Formula & System & Functional & Remark & r(Mo-H) [Å] & Shortest Mo–Mo bond [Å] & Longest Mo–Mo bond length [Å] \\
\hline
Mo(110) (clean surface) & surface Mo atom (bonded to H and 10 Mo; level with the adsorbate-free surface's top heavy atom; one of 2 alike) beside reacted SiH3Cl (split into SiH2 (on Mo), H (on Mo) and Cl (on Mo)), adsorption density 0.89 nm⁻² & r²SCAN+rVV10 & other products may be lower & 1.91 & 2.65 & 3.15 \\